{"compound": "O2 molecule at an interstitial site in amorphous InGaZnO with an In:Ga:Zn ratio of 10:1:1", "system": "void-adjacent site where it sits as triplet O2 in charge state 0, neither O bonded to a metal", "method": "DFT-HSE06", "remark": "a learned potential made the glass; not checked against measurements, and a related check on crystals missed; one site in one model; includes a lasting rearrangement of the glass", "effective electron–electron correlation energy U [eV]": 0.35}
{"compound": "amorphous HfO2 with 6.7 OH/nm²", "system": "reaction [I]* + HfCp(NMe2)3 → NMe2* + [I]Hf(C5H5)(NMe2)2 (HfCp(NMe2)3 = (cyclopentadienyl)tris(dimethylamido)hafnium) at a full inhibitor layer of iodoethane (bound by EtI → C2H5* + I*; 1.7 per nm²), less one molecule per cell,, supercell area of 1.19 nm²", "method": "r2SCAN+rVV10", "remark": "not checked against measurements; one patch of a glass that a learned potential made", "transition-state energy referenced to the reactants at infinite separation [eV]": 0.31, "activation energy Ea referenced to the adsorbed state [eV]": 1.67}
{"compound": "elementary step Al(CH3)F* → Al(CH3)* + F* at the Al/Ir-terminated (110) surface of IrAl", "method": "RPBE//rev-vdW-DF2", "transition-state energy relative to the adsorbed reactant [eV]": 0.81}
{"compound": "otherwise H-covered Si(110)", "system": "band of the antisymmetric stretch of H bonded to two Si (one mode per cell) at the reacting site after the step SiH3* → SiH* + H2(g) (at two bonded surface atoms (Ge-SiH3 and Ge-H)), 1.3 nm² cell", "method": "rev-vdW-DF2", "remark": "not checked against measurements; the product may have lower forms", "IR band intensity per simulation cell (electric field along the surface normal) [km/mol]": 60}
{"compound": "clean tungsten (110) surface", "system": "reaction Ru(tmm)(CO)3 → C7H5O3Ru* + H* (by C-H scission; Ru(tmm)(CO)3 = tricarbonyl(trimethylenemethane)ruthenium) at a full inhibitor layer of 3-hexyne (bound by hexyne → C6H9* + ½ H2; 3.4 per nm²), less one molecule per cell,, at a gas pressure of 10 Pa, in a 1.48 nm² simulation cell", "method": "transition-state theory on rev-vdW-DF2//r2SCAN+rVV10", "remark": "not checked against measurements; with estimated vibrations", "Arrhenius parameter Ea for the rate constant from the adsorbed state at 250 °C [eV]": 0.79, "log10[k(250 °C)/s⁻¹] for the adsorbed precursor state reacting": 5.4, "log10 kr (reverse reaction, kr in s⁻¹) at 250 °C": 5.4, "log10 γ (γ = reaction probability per collision) at 250 °C": -5.4}
{"compound": "asymmetric 72° boundary between (13 -9 -4 1)- and (-12 5 7 9)-terminated grains of hcp Ru", "method": "DFT-PBEsol", "remark": "not checked against measurements", "grain boundary energy [J/m^2]": 2.23}
{"compound": "second transition state in the aqueous cleavage of the Si-N bond of Si(NH2)-NH at a corner of the cage Si4(NH)6, whose other corners bear H (a cluster model of silicon nitride) by water", "system": "3 further explicit waters, in pure water, associative path; at this point: Si-N breaks", "method": "ωB97M-V/SMD//B3LYP-D4", "Wiberg bond order between the central Si and the leaving N": 0.27, "charge of the central Si in Knizia's intrinsic atomic orbital scheme [e]": 1.70, "q_IAO(leaving N) [e]": -0.97}
{"compound": "O-vacancy defect near the interface of an amorphous Al2O3 film on amorphous InGa3Zn2O8", "system": "1.2 Å into the amorphous Al2O3 from interface 1, total charge 0, reaction: the O vacancy + H2 → 2 H on its cations", "method": "r2SCAN + transition-state theory with a kT/h prefactor", "remark": "one path at one site in one model; the products have a lower arrangement; not checked against measurements", "decadic logarithm of the ZPVE-corrected rate constant of the reverse reaction in s⁻¹ at 125 °C": 2.8, "decadic logarithm of the ZPVE-corrected rate constant of the reverse reaction in s⁻¹ at 400 °C": 7.2}
{"compound": "LaNi2Ge2", "space_group": "I4/mmm", "system": "crystal structure from r2SCAN", "method": "DFT-r2SCAN", "G/A (ballistic) across (001) [×10¹⁵ S/m²]": 0.667, "G/A (ballistic) across (100) [×10¹⁵ S/m²]": 0.611, "G/A (ballistic) across (110) [×10¹⁵ S/m²]": 0.596, "G/A (ballistic) across (101) [×10¹⁵ S/m²]": 0.664, "G/A (ballistic) across (111) [×10¹⁵ S/m²]": 0.632}
{"compound": "the gas-phase ion-pair formation e⁻ + TaO(NH2) → Ta(NH2)⁺ + O⁻ + e⁻", "method": "ωB97M-V//ωB97X-D3(BJ)", "remark": "not checked against measurements; spin-contaminated; a ground state's spin is unsure", "thermochemical threshold at 0 K [eV]": 13.39}
{"compound": "scission of surface-bound O2 to 2 surface-bound O atoms on the Co/Si termination of CoSi2(110)", "method": "harmonic transition-state theory on optB88-vdW//rev-vdW-DF2", "remark": "the same calculation in rev-vdW-DF2 missed its lab check on barriers; it probably has a faster way to split", "log10 k_fwd (s⁻¹) at 200 °C": 13.0, "log10 k_fwd (s⁻¹) at 300 °C": 13.1, "log10 k_fwd (s⁻¹) at 400 °C": 13.1, "log10 of the reverse reaction rate per site in s⁻¹ at unit coverages and 300 °C": -25.4, "log₁₀ of the surface reaction probability per collision from the gas phase at 300 °C": 0.0}
{"compound": "c-BP", "system": "Zr replacing B, off-centre Zr configuration, q = +1, n_def = 1 × 10^20 cm^-3, phonon–electron scattering omitted", "method": "r2SCAN + T-matrix and Boltzmann transport", "remark": "this method missed its lab check on dopants that give free carriers", "mean phonon relaxation rate due to defect scattering at 1.5 THz [ns⁻¹]": 0.44, "mean phonon relaxation rate due to defect scattering at 2 THz [ns⁻¹]": 1.7, "mean phonon relaxation rate due to defect scattering at 3 THz [ns⁻¹]": 19, "mean phonon relaxation rate due to defect scattering at 4 THz [ns⁻¹]": 500, "mean phonon relaxation rate due to defect scattering at 6 THz [ns⁻¹]": 120, "mean phonon relaxation rate due to defect scattering at 8 THz [ns⁻¹]": 170}